First-principles data

At the HSE12 level, CuInSn in R3̄m (remark: doubtful: it includes the strain energy of another functional's geometry) shows a relative energy E_rel (reference: F4̄3m structure) of 7.07 meV per atom.